K adatom on free-standing phosphorene was studied in rev-vdW-DF2 (remark: depends on the cell's size; a carrier spreads over the cell; not checked against measurements), where its defect formation energy in the neutral charge state, with the K chemical potential set by bcc K equals -1.06 eV. Cr on Hf's site in free-standing monolayer 1T-HfSe2 was studied in r2SCAN+rVV10 (remark: depends on the cell's size; a lower bound, as the guest's own compounds aren't counted; not checked against measurements), where its neutral defect formation energy (Hf-rich, Cr from bcc Cr) equals 2.85 eV and its neutral defect formation energy (Se-rich, Cr from bcc Cr) equals -1.56 eV. an adatom of O on free-standing monolayer SnSe (puckered) was studied in rev-vdW-DF2 (remark: the same atoms are lower as another defect; depends on the cell's size; not checked against measurements), where its formation energy of the neutral defect relative to gas-phase O2 equals -0.66 eV. Within r2SCAN+rVV10, F on Se's site in free-standing monolayer GaSe (remark: a lower bound, as the guest's own compounds aren't counted; not checked against measurements) is found to have an E_form of the neutral defect, Ga-rich, F reference: F2 gas of -2.15 eV and an E_form of the neutral defect, Se-rich, F reference: F2 gas of -0.89 eV.